An O atom (bonded to 1 Ga and 3 Zn at 1.88 to 2.09 Å) in a-InGaZnO4 (cooling rate 3 K/ps) (defect-free, melt-quenched sample 8) was studied in LAK on r²SCAN geometries (remark: such values missed their lab check; a learned potential made the glass), where its C_Q(¹⁷O) equals 1.79 MHz. Within DD-RSH-CAM, sodium on the indium site in c-In2O3 (24d site, 6-fold O coordination, mean distance 2.19 Å) (remark: this charge state isn't settled) is found to have a nearest-neighbour Na–O distance, charge state 0 of 2.23 Å, a distance of the Na atom from the lattice site, charge 0 of 0.19 Å, a nearest-neighbour Na–O distance, charge state -2 of 2.27 Å and a distance of the Na atom from the lattice site, charge -2 of 0.02 Å. Within HSE06 ΔSCF, an O atom (bonded to 2 Si at 1.60 to 1.61 Å with an angle of 140°; 1.9 Å into the amorphous SiO2 from the SiO2/HfO2 interface nearest the channel's upper face) in a stack of HfO2/SiO2 on Si(001) (model 2) (remark: atoms' shifts narrowly missed their lab check; one small model of the interface) is found to have an O 1s binding energy shift with respect to the average peak position within the amorphous SiO2 on the upper surface of the channel of 0.18 eV. Zinc on the gallium site in β-Ga2O3 (charge +1, spin 1, on the Ga site with 4 O at a mean 1.84 Å, about Cs symmetry, nucleus: Ga with 6 O at 1.92 to 2.06 Å, 2.04 Å from the atom with the most spin, mean of 2 alike) was studied in PBEsol on HSE06 geometries (remark: the sign means little, as η is near 1), where its ⁶⁹Ga quadrupole coupling constant equals 10.6 MHz. An O atom (bonded to C, and to 2 Mo of the surface) of intact adsorbed HCOOH on Mo(110), with half a layer of O in threefold hollows (2×1) (coverage 0.89 per nm²) was studied in r²SCAN ΔSCF on r²SCAN+rVV10 geometries (remark: at best metastable, as a reacted form is lower), where its O 1s core-level binding energy relative to E_F (calibrated against one experimental peak) equals 532.91 eV. The reaction MoO2Br2 → MoO2Br* + Br* at a full inhibitor layer of acetylacetone (enol) (bound by Hacac + OH* → C5H7O2* + H2O; 3.6 per nm²), less one molecule per cell, on a-Al2O3 (7.2 OH/nm²) (10 Pa gas pressure, 1.11 nm² cell) was studied in transition-state theory on ωB97M-V//r²SCAN+rVV10 (remark: not checked against measurements; from a constrained structure, not a true saddle; one patch of a glass that a learned potential made; the slab has a lower form; with estimated vibrations), where its common logarithm of the forward reaction rate coefficient (per second, from the adsorbed state) at 400 °C equals 4.2. A free-standing 1.58 nm diameter [100] nanowire of Al1 Pt1 in P213, no. 198 (66-atom Al33Pt33 repeat unit, axial transport at 300 K) was studied in r2SCAN meta-GGA (remark: not checked against measurements; the k-mesh may miscount a channel), where its Sharvin conductance equals 4.91 G₀, its area-specific ballistic conductance G_bal/A equals 0.194 ×10¹⁵ S/m², its area-normalized ballistic conductance relative to bulk equals 0.959 and its σ/σ_bulk (same constant τ) equals 0.532. The reaction Si-H + H2 → Si-H + H2 of one molecule with one Si-H bond in a-Si:H with 10 at.% H (H12Si108 model) (minimum from a search over such bonds) was studied in rev-vdW-DF2 on r²SCAN+rVV10 geometries (remark: barely checked against measurements; a learned potential made the glass; some cells of the glass have a lower form; probably about 0.2 eV too low, to judge by coupled cluster on molecules; a higher saddle may lie on the way), where its energy of the transition state with respect to the separated reactants (free molecule and glass) equals 1.78 eV.